r²SCAN+rVV10 gives one scandium atom on free-standing monolayer 1H-MoSe2 with oxygen in place of one selenium of the upper face (at its deepest site) a shortest scandium–molybdenum distance of 2.67 Å.